DFT results

Hf$_{2}$CuPd (space group Pmm2, #25), 3 + 3 superlattice; DFT (r2SCAN); calculated band gap 0.00 eV